Calculated properties

Crystal, Space group, Case, Functional, Remark, Result
AlN, -, "pair made of boron replacing aluminum and a hydrogen interstitial, total spin moment of 1 μB in the 0 charge state and 0 μB in the -1 charge state, with a metastable structure in the 0 charge state", r2SCAN meta-GGA, one charge is never the lowest (negative U); such values missed their lab check, emission width at 0 K (electron capture at charge 0) 0.58 eV; emission width at 0 K (hole capture at charge -1) 0.50 eV
Al2SbAs, P-4m2, "Bi on Al's site, an ordered alloy", G0W0@r2SCAN + r2SCAN+rVV10 relaxation energies, "spin-orbit coupling matters here, and is left out; not converged with the cell's size; not checked against measurements", transition level above valence band (+1/0) 0.70 eV
monoclinic ZrO2, -, "iridium replacing zirconium, overall spin moment 1 μB when the defect charge is -2, 0 μB when it is -3", r2SCAN + one-dimensional multiphonon theory with HSE06 coupling, "one charge is never the lowest (negative U); such values missed their lab check badly, and real capture can be far faster", direct multiphonon capture cross-section at 300 K (electron capture at charge -2) 4.9e-19 cm²
otherwise clean GaAs(001)-c(4×4)α, -, "reaction H2(g) + CH3* → H* + CH4(g) (exchange with a surface group; the molecule's H atom bonds to the surface group's C atom, and the rest of the molecule stays on the surface) at a surface Ga atom, a neighbouring As bears H, the dimer is the middle one of its block, 1.28 nm² cell", HSE06-D3(BJ)//r2SCAN+rVV10, not checked against measurements, "adsorption energy before reaction (negative if bound) -0.09 eV; reaction energy (from the separated reactants to the separated products) 0.65 eV; reaction energy (from the separated reactants to the separated products, at the best site found) -0.30 eV; reaction energy (from the separated reactants to the adsorbed products, before desorption) 0.42 eV; desorption energy of the gaseous product 0.23 eV"
α-cristobalite SiO2(101) with 4.9 single silanols per nm², -, "reaction O-Al(OiPr)2* + H2O → O-Al(OH)(OiPr)* + iPrOH (co-reactant's ligand exchange; following O-H* + Al(OiPr)3 → O-Al(OiPr)2* + iPrOH; the grafted Al is bonded to one O and one OH of the surface), 1.63 nm² cell", r2SCAN+rVV10, not checked against measurements, "adsorption energy before reaction (negative if bound) -1.09 eV; reaction energy (from the separated reactants to the separated products) 1.18 eV; reaction energy (from the separated reactants to the separated products, at the best site found) 0.14 eV; reaction energy (from the separated reactants to the adsorbed products, before desorption) -0.91 eV; desorption energy of the gaseous product 2.09 eV"
single Nb adatom at an A step (with a square microfacet) of Ni(111), -, -, transition-state theory on RPBE, "the same calculation in r2SCAN+rVV10 missed its lab check on barriers; the adatom is metastable, as it's lower once it enters or rearranges the surface", rate per path of descending the step by a hop (25 °C) 1.2e-07 s⁻¹; rate per path of descending the step by a hop (100 °C) 0.00097 s⁻¹; rate per path of descending the step by a hop (250 °C) 26 s⁻¹; rate per path of descending the step by a hop (400 °C) 7600 s⁻¹
hexagonal GeO2, -, "magnesium replacing germanium, charge +1, spin 3/2, about C2 symmetry, nucleus: O with 1 Ge at 1.75 Å and 1 Mg at 1.90 Å, 3.06 Å from the atom with the most spin, mean of 2 alike", HSE06 hybrid DFT, "a lower, rearranged state exists; the ground state is unsure", isotropic ¹⁷O hyperfine coupling a -10.6 MHz; axial ¹⁷O hyperfine coupling b (A∥ = a + 2b) -25.0 MHz; quadrupole coupling eQVzz/h of ¹⁷O 7.73 MHz; field-gradient asymmetry η 0.61; net spin on the atom (in its Voronoi cell) 0.495 electrons; net s spin on the atom (in its PAW sphere) 0.007 electrons
2H-MoSe2 (space group P63/mmc) with Sn replacing 4.17% of the Mo atoms (6.7×10²⁰ cm⁻³), -, "ordered uncharged dopants in a bulk layered crystal, r2SCAN+rVV10-optimized lattice of the undoped material, spin-orbit effects ignored", r2SCAN on r2SCAN+rVV10 geometries, not checked against measurements, shift of the valence band edge on doping (aligned at the host's cores) -0.097 eV; spectral weight kept by the valence band edge 65 %; share of the valence band edge on Sn 3.9 %; spin splitting of the valence band edge (minority minus majority) 0.100 eV; shift of the conduction band edge on doping (aligned at the host's cores) 0.000 eV; spectral weight kept by the conduction band edge 80 %
Cu substituting for Al at the Σ11 (113)[1-10] symmetric tilt grain boundary of L1₂ Al3Sc, -, 0.9 solutes per nm² of boundary, r2SCAN meta-GGA, the solute's site lies off the boundary plane, "shortest Cu-Al distance 2.60 Å; shortest Cu-Sc distance 2.89 Å; Bader charge of the Cu solute -1.00 e; expansion normal to the boundary, relative to the clean one -0.03 Å"
4H-SiC, P63mc, "As on Si's site next to Sc on Si's site, 4H polytype, charge 0, on the Si site with 4 C at 1.89 to 1.90 Å and the Si site with 4 C at 1.88 to 1.89 Å, atom: As with 4 C at 1.88 to 1.94 Å, part of the defect", r2SCAN ΔSCF, such values missed their lab check, core-level As 3d binding-energy shift (relative to As on Si's site at charge +1) -0.46 eV; initial-state part of the As 3d shift (relative to As on Si's site at charge +1) -0.44 eV; final-state (screening) part of the As 3d shift (relative to As on Si's site at charge +1) -0.02 eV
RuAl(110) with 1.0 Cl per nm² on its terrace, -, "etch step *RuCl2 + *Cl → RuCl3(g) (the Ru is an adatom, and takes Cl from the terrace), surface unit cell of 1.00 nm²", rev-vdW-DF2//r2SCAN+rVV10, not checked against measurements; its electronic state is in doubt; r2SCAN+rVV10's magnetism here may be an artefact; the open-shell product is less sure, reaction energy (to the separated products) 5.43 eV; desorption energy of the gaseous product 4.80 eV; desorption energy of the gaseous product (from its lowest adsorbed form found) 4.95 eV
clean (100) facet of ZrN, -, "ordered monolayer of the thiol C18H38S (R-SH → RS* + ½ H2, R = octadecyl)", optB88-vdW on rev-vdW-DF2 geometries, "not checked against measurements; a small difference, which magnifies errors", "reaction energy per added molecule (on going from 3.18 to 3.82 per nm², negative if favourable) -4.6 eV; reaction energy per added molecule (on going from 3.82 to 4.77 per nm², negative if favourable) -3.3 eV"
gas-phase reaction MoH2Cp2 + Si(OOH)(OSiH3)3 → MoH(OOSi(OSiH3)3)Cp2 + H2, -, second reactant: a molecular model of a hydroperoxide; surface modeled: silica, transition-state theory with Eckart tunneling on r2SCAN-D4//ωB97X-D3(BJ), "not checked against measurements; another of the model's groups binds in the highest saddle, which may lie too low", "log10 of the rate constant in cm³ molecule⁻¹ s⁻¹ (100 °C, high-pressure limit) -33.1; log10 of the rate constant in cm³ molecule⁻¹ s⁻¹ (200 °C, high-pressure limit) -29.6; log10 of the rate constant in cm³ molecule⁻¹ s⁻¹ (300 °C, high-pressure limit) -27.3; log10 of the rate constant in cm³ molecule⁻¹ s⁻¹ (400 °C, high-pressure limit) -25.6"
HfZrO4, Pc, "N on O's site next to Si on Hf's site, polar orthorhombic phase, Hf and Zr in alternate (001) planes, charge 0, spin 1/2, on the O site with 2 Hf and 1 Zr at a mean 2.11 Å, about C1 symmetry, nucleus: O with 2 Zr at 2.01 to 2.15 Å and 1 Hf at 2.17 Å, 2.91 Å from the atom with the most spin", PBEsol on HSE06 geometries, this charge is never the stable one, isotropic ¹⁷O hyperfine coupling a -5.57 MHz; axial ¹⁷O hyperfine coupling b (A∥ = a + 2b) -3.11 MHz; net spin on the atom (in its Voronoi cell) 0.018 electrons
amorphous InGaZnO4 with a low mass density of 5.24 g cm⁻³, -, "O atom (neighbours Ga at 1.86 Å (which has 3 O), Zn at 1.99 Å (4 O), In at 2.09 Å (5 O); 2.78 Å from the defect) at an O vacancy (charge 0; the missing O was bonded to 2 Ga and 1 Zn; nearest metals Ga at 1.3 Å, Ga at 1.5 Å, Zn at 3.1 Å, Ga at 3.9 Å and In at 3.9 Å)", r2SCAN with half a core hole, such values missed their lab check; a learned potential made the glass, shift of the onset of the O K-edge absorption (relative to the same atom without the defect) -0.45 eV; shift of the centroid of the O K-edge absorption (relative to the same atom without the defect) -0.23 eV
BAs, F-43m, "cadmium on the boron sublattice at the B-core 30° Shockley partial dislocation, Burgers vector 1/6⟨112⟩, line along ⟨110⟩, glide plane (111), core structure: glide set, with its core atoms paired along the line, one defect per 13.5 Å of line", r2SCAN meta-GGA, "not checked against measurements; includes the potential of a charged line, which depends on the cell", "transition level above the bulk valence band (0/-1, at the core) 0.54 eV"